First-principles data

We ran r²SCAN on NiYSi (#109) and found that its theoretical density is 5.39 g cm⁻³, its formation energy with respect to competing phases is -23 meV atom⁻¹, its E_coh is 5.32 eV/atom and its total density of states (TDOS) at E_F is 0.62 per eV per atom.